A Ga atom (neighbours O at 1.89, 1.96, 1.96 and 1.99 Å; H at 1.62 Å; nearest metal In at 3.21 Å; 1.62 Å from the defect) at an O vacancy holding two H (charge 0; as two H on metals; the missing O was bonded to 3 In and 1 Ga; nearest metals In at 2.2 Å, In at 2.2 Å, In at 2.2 Å, Ga at 2.3 Å and In at 3.1 Å) in amorphous In-Ga-Zn oxide (In:Ga:Zn = 4:1:1) was studied in HSE06 ΔSCF on r²SCAN geometries (remark: not checked against measurements; a learned potential made the glass), where its XPS chemical shift ΔE_b of the Ga 2p level relative to its mean in the defect-free film equals -0.33 eV.
Within HSE06 (partly with r²SCAN force constants) + T-matrix and Boltzmann transport, Sn on P's site in zinc-blende GaP (F-43m) (charge -1, no free-carrier scattering, 1e20 defects/cm³) (remark: the same calculation in r2SCAN missed its lab check on dopants that give free carriers; the defect's scattering is probably a little low) is found to have a loss of lattice thermal conductivity (LTC) at room temperature of 64 % and an additional thermal resistivity at room temperature of 16 m K/kW.
Within DFT (r2SCAN), a freestanding 1.24-nm-thick (100)-oriented thin film of cobalt disilicide (Fm3̄m, No. 225) (9 atomic layers, symmetric Si termination) is found to have a DOS at E_F of 0.460 states/(eV atom).
the gas-phase fragmentation HCOOH⁺ → O₂CH⁺ + H with rearrangement of the fragment ion (parent molecule: formic acid) was studied in ωB97M-V//ωB97X-D3(BJ) (remark: not checked against measurements), where its dissociation energy at 0 K equals 1.06 eV.
Within RPBE ΔSCF on r²SCAN+rVV10 geometries, a surface Ru atom (bonded to 6 Al and 4 Ru, and to Cl of the adsorbate; 0.1 Å above the adsorbate-free surface's top heavy atom; one of 4 alike) beside intact adsorbed WCl6 on bare RuAl(110) surface (1.00 nm⁻² coverage) (remark: its lab check passed, but had no case like this; at best metastable, as a reacted form is lower) is found to have a Ru 3d5/2 chemical shift referenced to the substrate's own Ru 3d5/2 line of -0.08 eV.
the splitting of surface-bound SiH₂SiH₂ into 2 surface-bound SiH₂ fragments on silicon-terminated NiSi₂(111) was studied in harmonic transition-state theory on optB88-vdW//rev-vdW-DF2 (remark: the same calculation in rev-vdW-DF2 missed its lab check on barriers), where its log10 k_fwd (s⁻¹) at 200 °C equals 0.5, its log10 k_fwd (s⁻¹) at 300 °C equals 2.6, its log10 k_fwd (s⁻¹) at 400 °C equals 4.1 and its lg(k_rev/s⁻¹) at 300 °C, site-normalised, unit coverages equals 7.2.
Within B3LYP-D4/C-PCM, the first intermediate in H₃PO₄-induced Nb–O bond rupture in water for a NbO(OH)₂–ONbO(OH)₂ cluster representing Nb₂O₅ (3 further explicit waters, etchant at 1 mol/L, a path on which the metal first binds the new group; at this point: with the bond whole and a new group other than water on the metal) is found to have an internuclear distance of the scissile Nb–O bond to the leaving group of 1.944 angstrom.
Within RPBE//r²SCAN+rVV10, the etch step (*O)Si(CH3)3 + COF2(g) → (*O)SiF(CH3)2 + CH3(COF)(g) (COF2 replacing CH3) on α-cristobalite SiO₂(101) surface with 2.4 trimethylsiloxy groups/nm² and 2.4 OH/nm² (1.63 nm² slab cell) (remark: r2SCAN+rVV10 missed its lab check on barriers; the saddle may be that of another motion) is found to have an activation barrier relative to the adsorbed state of 1.61 eV, a transition state energy with respect to the separated reactants of 1.95 eV, a reverse activation energy from the adsorbed products of 3.84 eV and an effective activation energy E_a,eff (largest uphill climb from any state to a later one, desorption included) of 1.95 eV.
Within DFT (r2SCAN), a Zn atom (neighbours O at 1.92, 1.94 and 1.96 Å; H at 1.63 Å; nearest metal Zn at 2.85 Å; 1.63 Å from the defect) at interstitial H (charge 0; as H on metal; nearest metals Zn at 1.6 Å, Zn at 1.7 Å, Zn at 2.8 Å, In at 2.9 Å and Zn at 3.4 Å) in amorphous ternary oxide containing indium and zinc in a mole ratio of 1 to 3 (remark: a learned potential made the glass; the structure isn't a minimum in HSE06; the isotropic part lacks core polarization; this form is never the stable one in HSE06) is found to have a ⁶⁷Zn Fermi contact coupling constant of -64.0 MHz, a smallest-magnitude principal value of the ⁶⁷Zn hyperfine tensor of -51.0 MHz, a principal ⁶⁷Zn hyperfine coupling constant of intermediate magnitude of -53.0 MHz and a principal ⁶⁷Zn hyperfine coupling constant of largest magnitude of -86.0 MHz.
Within TASK, an interface-adjacent H interstitial at the coherent Al₀.₅Ga₀.₅N/GaN(0001) heterointerface (2.4 Å into the Al0.5Ga0.5N from interface 1, the Ga face, (0001), of GaN against Al0.5Ga0.5N, bonded to 1 N at charge +1, bonded to 2 Al + 1 Ga at charge -1) (remark: one site in one model; one charge is only metastable; its depth differs with its charge; the same calculation in HSE06 missed its lab check) is found to have an ε(+1/0) − E_VBM, GaN of 3.35 eV.
Within ωB97M-V//ωB97X-D3(BJ), the gas-phase ion-pair formation e⁻ + LaBr2 → LaBr⁺ + Br⁻ + e⁻ (remark: not checked against measurements) is found to have a thermochemical threshold at 0 K of 6.85 eV.
Within DFT (PBEsol), the Σ7 (111) twist grain boundary in fcc Ag (remark: the same calculation in r2SCAN missed its lab check; sensitive to the k-points) is found to have a γ_GB of 0.256 J/m².
Within rev-vdW-DF2 on r²SCAN+rVV10 geometries, the reaction Si-CH3 + HBr → Si-Br + CH4 of one molecule with one Si-CH3 bond in Si₃₆N₂₂C₂₈H₅₄ model of a-SiCN:H at 39 at% H (single site chosen for a low-energy transition state: bond length 1.88 Å, Si under attack with 1 N and 3 C neighbors, departing C with 3 H and 1 Si neighbors and angles to the bond of 106°, 112° and 116°) (remark: the same calculation in r2SCAN+rVV10 missed its lab check on reaction energies; the glass is a bond-switching model) is found to have a net reaction energy (zero at infinitely separated molecule and glass, byproduct evolved as free gas, exothermic negative) of -1.11 eV.
Within PBEsol on r²SCAN+rVV10 geometries, an O vacancy at the 180° domain wall on (010) in polar orthorhombic (Pca2₁) HfO₂ (with the tetragonal pattern kept and the polar layers in register, at -1% biaxial strain across the polar axis, charge +2, defect at (0.25, 0.25, 0.25) of the non-polar parent's cell, 4-fold O site, one defect per 53 Å² of wall) (remark: not checked against measurements; uncorrected for its images' field, which can attract the wall) is found to have an absolute energy difference between the two domains of 0.001 eV.
Within rev-vdW-DF2, OH overlayer on CsCl-structured RuSi(110) with both Ru and Si exposed (slab cell with a surface area of 0.97 nm²) (remark: the surface itself rearranges) is found to have a work function at a coverage of 14.4 per nm² of 4.70 eV and a mean Bader partial charge summed over each adsorbate, at 14.4 adsorbates per square nanometer of -0.72 e.
Within r²SCAN+rVV10, a C atom (in C3H5O; bonded to 2 H and 2 C) of reacted EtCOOH (split into C3H5O (on Ni and Si) and OH (on Si)) on bare NiSi (010) substrate (Pnma axes, b < a, c) (0.89 nm⁻² coverage) (remark: the thin slab distorts; the surface is metastable, as it has a lower form; other products may be lower) is found to have a d_min(C–H) of 1.09 angstrom, a longest C–H bond length of 1.10 angstrom, a minimum C–C bond length of 1.50 angstrom, a longest C–C bond length of 1.53 angstrom and a height above the topmost non-hydrogen atom of the adsorbate-free surface of 2.7 angstrom.
the reaction Al(CH3CH(CH3)O)(N(CH3)2)2* → Al(CH3CH(CH3)O)(N(CH3)2)* + N(CH3)2* on Al-terminated γ-TiAl(110) was studied in rev-vdW-DF2, where its TS Al···N distance (bond cleavage) equals 3.38 angstrom, its ν_imag of the transition state (magnitude, slab frozen) equals 46 cm-1, its q_ads(TS), net Bader charge equals -1.73 e and its zero-point vibrational energy correction to the forward reaction barrier equals -0.07 eV.
the loss of H⁻ from CF₃COOH on gas-phase electron attachment to leave neutral CF₃CO₂ (parent molecule: trifluoroacetic acid) was studied in CCSD(T)//ωB97X-D3(BJ) (remark: not checked against measurements), where its thermochemical threshold at 0 K equals 4.10 eV.
Within r²SCAN+rVV10, a free-standing (011) film of 8 cation layers cut from polar orthorhombic (Pca21) ZrO2 (polar axis c, with 3 HCl taken up on each face per 38 Å² cell) (remark: not checked against measurements; it may have no barrier to the lower form; only metastable) is found to have a mean Bader charge of the cations in cation layer 7 from the face the polarization points toward of 2.70 e and a mean Bader charge of the cations in cation layer 8 from the face the polarization points toward of 2.63 e.
the Si–Ge oxidation reaction between HO₂⁻ and the SiHF₂–GeH₃ molecular cluster model of SiGe in aqueous solution (3 extra explicit H2O, [etchant] = 1 M, multistep oxidation pathway) was studied in r²SCAN-D4/SMD//B3LYP-D4 (remark: this method missed its lab check; no saddle was found, so a constrained structure stands in for it; in ωB97M-V/SMD it lies below a neighboring minimum, so is no barrier from that side), where its G_rel of the 1st TS (forming Si–O bond, 25 °C, zero at separated reactants) equals 18.8 kJ mol⁻¹.
Be on C's site in C (Fd-3m) (net spin 3 μB at charge +1 and 2 μB at charge 0) was studied in hybrid DFT (HSE06) (remark: the spin is unsure; the carrier changes its orbital on the way; such barriers missed their lab check, and real ones can be far lower), where its classical hole-capture energy barrier from the crossing of the configuration-coordinate curves, initial charge 0 equals 0.02 eV and its Marcus-theory energy barrier to hole capture, initial charge 0 equals 0.02 eV.
a short-circuited metal-ferroelectric-metal capacitor with (001)-oriented Pca21 Hf₀.₅Zr₀.₅O₂ and CoSi₂(110) electrodes (8 cation layers thick, ordered alloy, fluorite-type CoSi₂ strained to match the film, abrupt interfaces, single domain, polarization referenced to cubic fluorite) was studied in r²SCAN+rVV10 (remark: not checked against measurements), where its out-of-plane electric field in the film (negative when opposite to the polarization) equals 0.6 MV/cm.
Within r²SCAN+rVV10, a Si atom (in Cl3Si; bonded to 3 Cl, and to N of the surface) of reacted SiCl4 (split into Cl3Si (on N and Si) and Cl (on Si)) on bare β-Si3N4(0001) (coverage 0.67 per nm²) (remark: the surface is metastable, as it has a lower form; other products may be lower) is found to have a d_min(Si–Cl) of 2.00 angstrom, a longest Si–Cl bond length of 2.15 angstrom, a silicon–nitrogen bond distance to the surface of 1.71 angstrom and a height above the topmost non-hydrogen atom of the adsorbate-free surface of 1.4 angstrom.
The hydrogen–fluorine complex (Hᵢ–F_O) in hafnium zirconate (Pc, No. 7) (polar orthorhombic phase, Hf and Zr in alternate (001) planes, charge +1, spin 1/2, on the O site with 1 Hf and 2 Zr at a mean 2.11 Å, about C1 symmetry, nucleus: F with 2 Zr at 2.20 to 2.30 Å, 1 Hf at 2.25 Å and 1 O at 2.46 Å, part of the defect, 2.2 Å from the atom with the most spin) was studied in DD-PBE0 on HSE06 geometries (remark: this charge is never the stable one), where its isotropic part of the fluorine-19 hyperfine coupling equals -2.98 MHz, its b(¹⁹F) in A∥ = a + 2b equals 7.39 MHz and its net unpaired spin inside the atomic Voronoi polyhedron equals 0.016 electrons.